DFT results

r²SCAN gives a neutral In vacancy (site 2 of 3) in In3PAs2 (space group P21) (24-atom cell, from the pure elements) an E$_{f}$ of 4.3 eV.